GGA-PBEsol run on Mg/Hf co-substituted wurtzite AlN with cation-site fractions of 16.7% Mg and 16.7% Hf, film orientation (0001), -1% biaxial strain, Al32Mg8Hf8N48 simulation cell, one quasi-random structure (remark: the same calculation in r2SCAN+rVV10 missed its lab check) finished: k_t² = 14.9 %
DFT-LDA run on wurtzite AlN with B on 8.33% of the cation sites and Y on 8.33% of the cation sites, stress-free, one quasi-random Al40B4Y4N48 cell (remark: the same calculation in r2SCAN+rVV10 missed its lab check) finished: k_t² = 9.2 %
GGA-PBEsol run on Mg/Ti co-substituted wurtzite AlN with cation-site fractions of 16.7% Mg and 16.7% Ti, film orientation (0001), -3% biaxial strain, Al32Mg8Ti8N48 simulation cell, one quasi-random structure (remark: the same calculation in r2SCAN+rVV10 missed its lab check) finished: k_t² = 3.9 %
r²SCAN run on Mg/Zr co-substituted wurtzite GaN with cation-site fractions of 25% Mg and 25% Zr, zero stress, one Ga24Mg12Zr12N48 special quasirandom structure (SQS) (remark: not checked against measurements) finished: k_t² = 21.3 %
GGA-PBEsol run on Mg/Si co-substituted wurtzite AlN with cation-site fractions of 16.7% Mg and 16.7% Si, film orientation (0001), +3% biaxial strain, Al32Mg8Si8N48 simulation cell, one quasi-random structure (remark: the same calculation in r2SCAN+rVV10 missed its lab check) finished: k_t² = 17.5 %
GGA-PBEsol run on Ca/Ti co-substituted wurtzite AlN with cation-site fractions of 16.7% Ca and 16.7% Ti, film orientation (0001), -2% biaxial strain, Al32Ca8Ti8N48 simulation cell, one quasi-random structure (remark: the same calculation in r2SCAN+rVV10 missed its lab check) finished: k_t² = 4.7 %
r²SCAN+rVV10 run on Ga/Lu co-substituted wurtzite AlN with cation-site fractions of 8.33% Ga and 8.33% Lu, zero stress, one Al40Ga4Lu4N48 special quasirandom structure (SQS) (remark: this method missed its lab check) finished: k_t² = 7.5 %
DFT-LDA run on wurtzite GaN with 25% Sc on the cation sublattice, film orientation (0001), -2% biaxial strain, Ga36Sc12N48 simulation cell, one quasi-random structure (remark: not checked against measurements) finished: k_t² = 2.9 %
r²SCAN+rVV10 run on Ca/Zr co-substituted wurtzite AlN with cation-site fractions of 8.33% Ca and 8.33% Zr, film orientation (0001), +3% biaxial strain, Al40Ca4Zr4N48 simulation cell, one quasi-random structure (remark: this method missed its lab check) finished: k_t² = 20.6 %
r²SCAN run on wurtzite GaN with 16.7% Sc on the cation sublattice, film orientation (0001), -2% biaxial strain, Ga40Sc8N48 simulation cell, one quasi-random structure (remark: not checked against measurements) finished: k_t² = 1.4 %
DFT-LDA run on Li/Hf co-substituted wurtzite AlN with cation-site fractions of 12.5% Li and 25% Hf, zero stress, one Al30Hf12Li6N48 special quasirandom structure (SQS) (remark: the same calculation in r2SCAN+rVV10 missed its lab check) finished: k_t² = 37.4 %
HSE run on wurtzite Al0.75Sc0.25N with Si on 2.08% of the cation sites and C on 2.08% of the anion sites, stress-free, one quasi-random Al35Sc12SiCN47 cell (remark: the same calculation in r2SCAN+rVV10 missed its lab check) finished: k_t² = 17.3 %
GGA-PBEsol run on wurtzite GaN with 8.33% Y on the cation sublattice, zero stress, one Ga44Y4N48 special quasirandom structure (SQS) (remark: not checked against measurements) finished: k_t² = 3.5 %
GGA-PBEsol run on wurtzite AlN with 33.3% La on the cation sublattice, zero stress, one Al32La16N48 special quasirandom structure (SQS) (remark: the same calculation in r2SCAN+rVV10 missed its lab check) finished: k_t² = 4.3 %
r²SCAN run on La-substituted wurtzite AlN (16.7% of all cation sites) with neighboring c-plane cation layers filled one by one, Al40La8N48 cell at its equilibrium lattice parameters (remark: the same calculation in r2SCAN+rVV10 missed its lab check) finished: k_t² = 4.5 %
DFT-LDA run on Mg/Hf co-substituted wurtzite AlN with cation-site fractions of 8.33% Mg and 8.33% Hf, film orientation (0001), -3% biaxial strain, Al40Mg4Hf4N48 simulation cell, one quasi-random structure (remark: the same calculation in r2SCAN+rVV10 missed its lab check) finished: k_t² = 5.5 %